TiV2Si6 [C222]
functional: HSE
remark: doubtful: it includes the strain energy of another functional's geometry
ΔHf: -0.54 eV per atom

In3GaSb4 [I-42m]
functional: MACE-MPA-0 (machine-learned potential)
ΔHf: -0.13 eV per atom

Ca2Zn2SiAs [P-6m2]
functional: SG4
ΔHf: -0.54 eV per atom

Hf2IrAg [P4/mmm]
functional: MACE-MPA-0 (machine-learned potential)
ΔHf: -0.43 eV per atom

Si3As4 [Fd-3m]
functional: LAK
ΔHf: 0.26 eV per atom

TiSb2Rh9 [P-3m1]
functional: PET-OMAD-S (machine-learned potential)
ΔHf: -0.39 eV per atom

BaCa [P63/mmc]
functional: r²SCAN
ΔHf: 0.06 eV per atom

In5P4Sb [I-4]
functional: LDA
remark: doubtful: it includes the strain energy of another functional's geometry
ΔHf: -0.17 eV per atom

CaLa2AuAl3Ge2 [Amm2]
functional: AM05
ΔHf: -0.67 eV per atom

Al4CSO3 [Cmc21]
functional: MACE-MPA-0+D3(BJ) (machine-learned potential)
ΔHf: -2.06 eV per atom

HfTaZrSi6 [P2]
functional: vdW-DF-cx
remark: doubtful: it includes the strain energy of another functional's geometry
ΔHf: -0.57 eV per atom

Ta2NbAsP2 [Cc]
functional: LDA
ΔHf: -0.92 eV per atom

Sc2O [P-3m1]
functional: SevenNet-l3i5 (machine-learned potential)
ΔHf: -1.90 eV per atom

MgZnIn2F6 [Fm-3m]
functional: vdW-DF3-opt1
ΔHf: -2.50 eV per atom

PdAl [P213]
functional: r²SCAN
ΔHf: -0.93 eV per atom
experiment: PdAl (phase not stated): formation enthalpy -39 kcal/mol (298 K)

MgHfRuPt [F-43m]
functional: GGA-PBEsol
ΔHf: -0.72 eV per atom